Computed values

La<sub>2</sub>ScAlO<sub>6</sub> in P4/mmm, external pressure of 3 GPa by DFT-PBEsol -> calculated E<sub>g</sub> 2.82 eV
ZnSn<sub>3</sub>O<sub>4</sub> in P4mm, external pressure of 6 GPa by PBE+D3(BJ) -> ΔV/V -13.29 %
Ge<sub>2</sub>CO<sub>2</sub> in I-4m2 by PBE+D3 (remark: without LO-TO splitting) -> ω<sub>max</sub>(Γ) 765 cm^-1
Ta<sub>2</sub>CoNiSi<sub>2</sub> in R3m by PET-OMat-S (machine-learned potential) -> compression modulus 195 GPa
Zr<sub>2</sub>AlC MAX phase, -1% [0001] uniaxial strain by DFT-r2SCAN -> lattice parameter a 3.326 Å, c 14.43 Å, mass density 5.319 g cm⁻³, ⟨d<sub>NN</sub>⟩ 2.481 Å, minimum first-shell distance around Zr 2.297 Å, distance from zirconium to the furthest atom in its first coordination sphere 2.297 Å; vs experiment: unstrained Zr2AlC (P63/mmc): a = 3.32, c = 14.56 Å, density = 5.3 g/cm³ (theoretical density from lattice parameters)
LaCr<sub>2</sub>P<sub>2</sub> in Pmmn by DFT-PBE -> lattice parameter a 4.263 Å, lattice constant b 4.346 Å, c 9.583 Å
ordered W<sub>0.75</sub>Mo<sub>0.25</sub>Se<sub>2</sub> in Pmm2, external pressure of 6 GPa by PBE+D3(BJ) -> directionally averaged hole effective mass (harmonic mean) 0.713 m_e
GdRh4In2Ge4 in I-42m by PBE+U -> ΔE<sub>f</sub> -0.58 eV per atom